Calculations on NaAuSe (Pmma, #51) with r²SCAN+rVV10 yield a mean atomic volume of 25.2 A^3/atom.
Calculations on KLi2Sb (Fm-3m) with HSE06 hybrid DFT yield a mean atomic volume of 23.1 A^3/atom.
With r²SCAN+rVV10, we obtain for Pb2SI2 (R-3m, #166) a mean atomic volume of 35.0 A^3/atom.
Calculations on LiHgS (I4/mmm, #139) with r2SCAN meta-GGA yield a mean atomic volume of 30.2 A^3/atom.